cubic Gd2Ge2O7 in Fd-3m by r²SCAN, Reuss's bound at 300 K => bulk modulus (Reuss bound) at room temperature calculated with r²SCAN 202.2 GPa
RbAu in Fm-3m by DFT-r2SCAN => theoretical E_P at the smallest direct gap 3.88 eV